DFT results

Within r²SCAN, substitutional gold on the zinc site (Au_Zn) in cubic ZnSe (net charge -1 e) (remark: such values missed their lab check, which had only other elements) is found to have a Se 3d core-electron binding energy shift ΔCEBE referenced to defect-free bulk (initial-state model, mean of 4 atoms at a distance of 2.6 Å from the defect centre) of -0.59 eV and a Zn 2p core-electron binding energy shift ΔCEBE referenced to defect-free bulk (initial-state model, mean of 11 atoms at a distance of 4.0 Å from the defect centre) of -0.40 eV.